Computed values

| compound | space group | method | remark | E_f [eV per atom] |
|---|---|---|---|---|
| AgAlSTe | No. 24 | r²SCAN-L | doubtful: it includes the strain energy of another functional's geometry | -0.63 |
| CsCaIrH6 | No. 216 | rev-vdW-DF2 | - | -0.37 |
| Ti3Pt2PdIn2Al | Amm2 | DFT-r2SCAN | - | -0.73 |
| Y2IrAuC | No. 123 | DFT-HSE06 | - | -0.82 |